Calculated properties

When the AbC CbA-stacked PtSSe/PtSe2 heterobilayer with PtSSe on top, ordered S-Pt-Se from the bottom (stacking notation starts at the bottom, capitals mark anions, common in-plane lattice imposed on the layers) is calculated with rev-vdW-DF2 (remark: not checked against measurements; sensitive to the choice of valence shells), the energy referenced to the AbC AcB stacking order is 122.91 meV per unit cell and the distance from the top atomic plane of the lower layer to the bottom atomic plane of the upper layer is 3.666 Å.
We ran LDA on an antiparallel bilayer of CdI2-type ZnI2 midway between AbC AcB and AbC BaC stacking (bottom-up stacking notation, uppercase anions) (remark: not checked against measurements) and found that its energy referenced to the AbC AcB stacking order is 15.60 meV per unit cell and its distance from the top atomic plane of the lower layer to the bottom atomic plane of the upper layer is 3.505 Å.
When HfSe2 under HfSSe (Se-Hf-S from the bottom), AbC BaC-stacked bilayer (stacking notation starts at the bottom, capitals mark anions, common in-plane lattice imposed on the layers) is calculated with LDA (remark: not checked against measurements), the energy referenced to the AbC AcB stacking order is 3.48 meV per unit cell, the distance from the top atomic plane of the lower layer to the bottom atomic plane of the upper layer is 2.981 Å, the potential step (top vacuum minus bottom vacuum) is -59.5 mV, the rigid-layer shear mode frequency is 12.3 cm-1 and the rigid-layer compressional mode frequency is 29.7 cm-1.